DFT results

At the r²SCAN+rVV10 level, the reaction N-H* + CoCp(CO)2 → N-Co(CO)2* + CpH (CoCp(CO)2 = dicarbonyl(cyclopentadienyl)cobalt) on NH2/NH-terminated amorphous Si3N4 (4.3 NH2/nm², 4.3 NH/nm²) (lateral cell area: 1.16 nm²) (remark: not checked against measurements; its edge-sharing tetrahedra may be unusually reactive; one patch of a glass that a learned potential made; the slab has a lower form) shows a reaction energy (from the separated reactants to the adsorbed products) of 0.51 eV, a reaction energy (from the separated reactants to the separated products) of 0.98 eV and a desorption energy of the gaseous product of 0.47 eV.
According to r²SCAN+rVV10, the reaction O-H* + O-AlMeCl* → (O)2AlCl* + CH4 (later ligand exchange; following O-H* + AlMe2Cl → O-AlMeCl* + CH4; the grafted Al is bonded to one O and one OH of the surface) on a-SiO2 with 4.1 OH/nm² (1.45 nm² slab cell) (remark: this method missed its lab check on barriers; one patch of a glass that a learned potential made) has an activation barrier of 1.31 eV and a reverse barrier (from the adsorbed products) of 1.51 eV.
At the PBE0-D3(BJ)//ωB97X-D3(BJ) level, the gas-phase EI fragmentation pathway MoH2F + e⁻ → MoHF + H⁺ + 2e⁻ (remark: not checked against measurements) shows a thermochemical threshold energy at 0 K of 16.11 eV.
At the r²SCAN molecular dynamics level, one impact of a neutral 25 eV Cl atom on bare W(110) slab (launched straight down at a 0 K slab, toward a spot 0.1 Å from the highest W atom, on a line 0.10 Å from a top W and 1.48 Å from another W 2.1 Å below the top, depths counted down from the highest host atom, negative values lying above it) (remark: one trajectory, not a mean) shows a gain in potential energy (at 0.7 fs) of -1.64 eV, a gain in potential energy (at 5.9 fs) of -2.67 eV, a gain in potential energy (at 11 fs) of -3.35 eV, a gain in potential energy (at 16.3 fs) of 4.95 eV, a gain in potential energy (at 20.4 fs) of 21.59 eV and a gain in potential energy (at 27.4 fs) of -0.93 eV.
At the ωB97M-V/SMD//B3LYP-D4 level, the first transition state (TS1) for HF2⁻ attack on Ge(OH)3-OGe(OH)3 (a cluster representing GeO2) leading to Ge–O bond rupture in water (3 further explicit waters, etchant at 1 mol/L, associative path; at this point: Ge-F forms) shows a Ge-O Wiberg bond order (bond to the leaving group) of 0.74, an intrinsic atomic orbital charge on the central Ge of 1.76 e, an intrinsic atomic orbital charge on the leaving O of -0.94 e and a Ge-F Wiberg bond order (forming bond) of 0.18.
At the r²SCAN+rVV10//rev-vdW-DF2 level, the elementary step WBr3* + * → WBr2* + Br* on tetragonal WSi2(112) with Si termination (remark: the same calculation in rev-vdW-DF2 missed its lab check) shows an activation barrier from the adsorbed reactant of 0.19 eV.
At the DFT-r2SCAN level, the Au_Si-H_i complex in Si-I (spin state with total moment 1 μB for defect charge +1 and 2 μB for defect charge 0) (remark: the spin is unsure; this method missed its lab check) shows a transition level above valence band (+1/0) of 0.09 eV and a transition level below conduction band (+1/0) of 0.69 eV.
At the HSE06-D3(BJ)//r²SCAN+rVV10 level, the reaction HfCp(OMe)3 → Hf(C5H5)(OMe)2* + OMe* (HfCp(OMe)3 = (cyclopentadienyl)trimethoxohafnium) on W native oxide, modeled as a-WO3 with 4.1 OH/nm² (lateral cell area: 1.46 nm²) (remark: r2SCAN+rVV10 missed its lab check on barriers; a lower path may exist; one patch of a glass that a learned potential made; other bonds change too) shows a transition-state energy (relative to the separated reactants) of -1.33 eV.
According to rev-vdW-DF2, a parallel bilayer of InSe sliding from AbbA BccB to AbbA CaaC stacking (under a vertical pressure of 4 GPa, sites lettered from the bottom, anions in capitals) (remark: the same calculation in r2SCAN+rVV10 missed its lab check; sensitive to the choice of valence shells) has a width of a shear domain wall (Frenkel-Kontorova model) of 1.83 nm.
According to B2GP-PLYP-D3(BJ)//ωB97X-D3(BJ), the gas-phase dissociation AlH2(nBu) → AlH2 + nBu (remark: not checked against measurements) has a bond dissociation energy at 0 K of 3.25 eV.
According to r²SCAN ΔSCF on r²SCAN+rVV10 geometries, a surface Zn atom (bonded to 3 O, and to N of the adsorbate; 1.0 Å below the adsorbate-free surface's top heavy atom) beside intact adsorbed SiMe2(NMe2)2 on a-InGaZnO4 (6.9 OH/nm²) (0.86 nm⁻² coverage) (remark: its lab check passed, but had no case like this; one small patch, and a learned potential made the glass; the surface is metastable, as it has a lower form; its calibration, in a metal, may not carry over; a bond of the surface opens) has a core-level Zn 2p3/2 binding energy (from the vacuum level of the adsorbate-free surface, calibrated to one measured line) of 1025.81 eV.
At the DFT-r2SCAN level, an O atom (of a hydroxyl; neighbours In at 2.20 Å (which has 5 O), In at 2.23 Å (6 O), Zn at 2.31 Å (3 O); H at 0.981 Å; 0.98 Å from the defect) at interstitial H (charge -1; as a hydroxyl; nearest metals Zn at 2.6 Å, In at 2.6 Å, In at 2.7 Å, Ga at 2.8 Å and Ga at 3.1 Å) in amorphous In-Ga-Zn oxide (In:Ga:Zn = 4:2:3) (remark: such values missed their lab check; a learned potential made the glass; it may ionize in a larger cell; metals trap two of the electrons, and in HSE06 such forms are almost never as stable as charge +1) shows a quadrupole coupling C_Q of ¹⁷O of -5.25 MHz and a field-gradient asymmetry η of 0.42.
At the transition-state theory on optB88-vdW//r²SCAN+rVV10 level, the reaction MeSH → CH3S* + H* (by C-H scission, with the H going to the surface's N; MeSH = methanethiol) on bare TiN(100) (1.16 nm² cell, gas at 10 Pa) (remark: r2SCAN+rVV10 missed its lab check on sticking probabilities; the product can fall back, so it assumes a further step that takes 1 s; with estimated vibrations) shows a log10 of the net rate per site in s⁻¹, ignoring competing reactions (150 °C) of -16.6, a log10 of the net rate per site in s⁻¹, ignoring competing reactions (250 °C) of -15.8, a log10 of the net rate per site in s⁻¹, ignoring competing reactions (350 °C) of -15.3 and a log10 of the net rate per site in s⁻¹, ignoring competing reactions (450 °C) of -14.8.
At the DFT-HSE06 level, an O atom (bonded to 1 Si at 1.62 Å and 1 Sn at 1.95 Å with an angle of 131°; 0.6 Å into the amorphous SiO2 from the interface) in a stack of amorphous SiO2 on rutile SnO2(101) (remark: one small model of the interface) shows an intrinsic-atomic-orbital (IAO) charge of O (ground state) of -0.94 e.
According to HSE06 on r²SCAN geometries, an O atom (bonded to 2 In, 1 Ga and 1 Zn at 1.91 to 2.28 Å) in a-InGaZnO (In:Ga:Zn = 3:1:2) (pristine, quenched model 3) (remark: such values missed their lab check; a learned potential made the glass) has a quadrupole coupling C_Q of ¹⁷O of 1.27 MHz.
According to optB88-vdW//rev-vdW-DF2, the Langmuir–Hinshelwood reaction of Ta(NH)Cl4* with H* yielding Ta(NH)Cl3* and HCl* on N-terminated epsilon-TaN(10-11) (remark: the same calculation in rev-vdW-DF2 missed its lab check; a bond is so stretched that an adsorbate may be little more than its pieces; the barrier may be far too high, as the path may not begin at the reactant's lowest pose; only an estimate, as no saddle converged; a reactant or product has no intact minimum) has an activation barrier from the separately adsorbed reactants of 2.48 eV.